Calculated properties

amorphous InGaZnO$_{4}$ with 6.9 OH/nm², band of the bend of OH bonded to Ga and In (the highest in wavenumber of 3 such; one mode per cell), 1.2 nm² surface cell
functional: r2SCAN+rVV10
remark: such values missed their lab check in r2SCAN+rVV10; one small patch, and a learned potential made the glass
harmonic frequency: 1053 cm^-1
harmonic freq. (deuterated, H → D): 779 cm^-1